Simulation summary

Mo((CH3)3CN)(N(CH3)2)2 adsorbed on Si-terminated Mo5Si3(110) was studied in rev-vdW-DF2 (remark: this method missed its lab check), where its ΔE$_f$ [Mo(s), CH$_4$(g), NH$_3$(g), H$_2$(g) reference] equals 5.15 eV. An ordered monolayer of the aminosilane C16H37NSi (O-H* + R-SiMe2(NMe2) → O-SiMe2R* + HNMe2, R = dodecyl) on hydroxylated monoclinic ZrO2(-111), with 4.5 bridging OH per nm² (2.25 molecules per nm², 1 per cell) was studied in BEEF-vdW on rev-vdW-DF2 geometries (remark: this kind of calculation missed its lab check; such changes were mostly too negative; includes a rearrangement of the surface), where its ΔWF upon coating (vacuum-level offset, band bending not included) equals 0.16 eV. Within PBE0-D3(BJ)/SMD//B3LYP-D4, the aqueous cleavage of the Zn-O bond of Zn(OH)(H2O)2-OZn(OH)(H2O)2 (a cluster model of an oxide of In, Ga, Zn or Sn, such as IGZO or ITO) by Cl⁻ (3 added explicit waters, c(etchant) = 1 mol/L, via initial addition of the new group to the metal) (remark: this method missed its lab check; the metal has fewer neighbors than in many solids, so may react far more easily than its film; the metal may hold too few waters; ωB97M-V's barriers on metals are below measured ones; forms with a further bridge, which can be much lower, were left out) is found to have a maximum Gibbs energy rise from the reactants or any minimum to a later transition state at 25 °C of 49.5 kJ/mol and a log₁₀(k$_{TST}$/s⁻¹) per bond (25 °C, [etchant] = 1 M) of 4.1. Within LC-ωPBE-D3(BJ)/SMD//B3LYP-D4, the aqueous cleavage of the Zr-O bond of Zr(OH)3-OZr(OH)3 (a cluster model of ZrO2) by HF (2 further explicit waters, etchant at 1 mol/L, a path on which the metal first binds the new group) (remark: this method missed its lab check; includes the metal's uptake of water; the metal may hold too few waters; forms with a further bridge, which can be much lower, were left out) is found to have a ΔG(separated reactants → product complex) at 25 °C of -53.5 kJ/mol. One He atom in glassy As$_2$Se$_3$ (single-cell bottleneck, center-to-nearest-atom distance 2.15 Å in the pristine glass, closest approach 2.62 Å between He and Se, evaluated at the transition state) was studied in r2SCAN+rVV10 (remark: a learned potential made the glass; the top is approximate, as no saddle converged), where its harmonic vibrational frequency of the guest's highest mode with the glass atoms frozen equals 430 1/cm and its 2nd highest harmonic normal-mode frequency of the gas species with the glass network fixed equals 270 1/cm. Within r2SCAN ΔSCF, a Ga atom (neighbours O at 1.82, 1.83, 1.84 and 1.93 Å; nearest metal Ga at 3.05 Å; 2.35 Å from the defect) at an O vacancy (charge +2; the missing O was bonded to 2 Ga and 1 Zn; nearest metals Ga at 1.6 Å, Ga at 2.4 Å, Zn at 2.8 Å, Ga at 3.4 Å and Ga at 3.6 Å) in amorphous gallium-zinc oxide (5:1 Ga:Zn) (remark: not checked against measurements; a learned potential made the glass; without the cell's charged background, about 0.2 eV higher per unit of positive charge) is found to have a Ga 2p binding energy relative to the average for gallium in the defect-free film of 0.24 eV. Within r2SCAN+rVV10, one H2 molecule in amorphous ZrSiO4 (at one cell's lowest site, centred 2.81 Å from the nearest atom of the undisturbed glass, closest contact H to O 2.61 Å, at rest) (remark: a learned potential made the glass) is found to have a total Bader charge of the molecule of 0.01 e, a bond length of the molecule of 0.747 Å, a maximum displacement magnitude among the glass matrix atoms of 0.03 Å and a host strain energy of 0.00 eV. A Si dangling bond (backed by three Si, a centre of the Pb family) with added F near the interface of interface between SiO$_2$ and Si(001) in model 2 (1.3 Å deep in Si, measured from interface 2) was studied in HSE06 (remark: one site in one model; shallow levels aren't counted; a lower structure may be missing), where its single stable charge state over the full range of E$_F$ in the Si gap equals 0.00 e. Within r2SCAN, a periodically ordered alloy containing 1 N_As per 8 As lattice sites in GaAs (F$\bar{4}$3m) (charge-neutral Ga$_8$As$_7$N cell with F$\bar{4}$3m symmetry, under [111] uniaxial tensile stress, remaining stresses zero) (remark: the structure may change to another form before the highest stress) is found to have a transverse strain ε$_⊥$ orthogonal to [1$\bar{1}$0] and the load under an applied tensile strain of 20.3% of -1.4 % and a transverse strain ε$_⊥$ orthogonal to [1$\bar{1}$0] and the load under an applied tensile strain of 21.6% of -1.4 %. A lead substitutional on aluminum in α-Al$_2$O$_3$ (spin magnetic moments of 0 and 1 μB in charge states +1 and 0, respectively) was studied in HISS (remark: such values missed their lab check), where its classical (Franck-Condon) emission energy for radiative electron capture at charge +1 equals 2.82 eV, its vertical optical ionization energy, electron to the conduction band, initial charge state 0 equals 6.17 eV, its vertical emission energy for radiative hole capture at charge state 0 equals 3.28 eV and its optical ionization energy (vertical) for hole detrapping from charge +1 equals 6.62 eV. Within r2SCAN+rVV10, the band of the antisymmetric N-C stretch of CH3 bonded to N (mixed with the rock of CH3 bonded to N; the higher in wavenumber of 2 such; 4 modes per cell) at the reacting site after the step Ta(NMe2)5 → Ta(NMe2)4* + NMe2* on bare Ru(0001) (1.0 nm² cell) (remark: such values missed their lab check in r2SCAN+rVV10; the product may have lower forms) is found to have a lowest harmonic frequency in the band of 1145 1/cm and a highest harmonic normal-mode frequency within the band of 1181 1/cm. Co in the Σ = 5 (310) symmetric tilt boundary of fcc Ir, tilt axis [001] (boundary loaded with 1.07 solute atoms per nm²) was studied in RPBE (remark: the same calculation in r2SCAN missed its lab check; the solute's site lies off the boundary plane), where its E$_{seg}$ at the most stable site (reference: most stable site in bulk Ir, negative = bound) equals -0.08 eV.